Simulation summary

1. intermetallic ZrTl₂Ga [Fmmm]: PBEsol Debye characteristic temperature from elastic data 241.6 K
2. lead cadmium sulfide Pb₄CdS₅ [I4]: r2SCAN E_f -0.69 eV atom⁻¹